With HSE06, we obtain for a vanadium substitutional on aluminum in zinc-blende AlAs in F$\bar{4}$3m (neutral, 2 unpaired electrons) a distance from V to As (the 4 nearest As) of 2.48 Å and a stretching force constant between V and As (the 4 nearest As) of 6.8 eV/Å².
With r2SCAN, we obtain for V on Ga's site in zinc-blende GaAs in F-43m (neutral, 2 unpaired electrons) a distance from V to As (the 4 nearest As) of 2.46 Å and a stretching force constant between V and As (the 4 nearest As) of 7.0 eV/Å².